Task: estimate the DD-PBE0 on HSE06 geometries result for Mn incorporated on the Ga sublattice adjacent to As incorporated on the N sublattice in gallium nitride GaN (charge 0, spin 2, about C3v symmetry, nucleus: Ga with 4 N at 1.92 to 1.99 Å, 2.8 Å from the atom with the most spin, mean of 3 alike).
Answer: e²qQ/h for ⁶⁹Ga 10.8 MHz and spin density integrated over the atom's Voronoi cell 0.004 electrons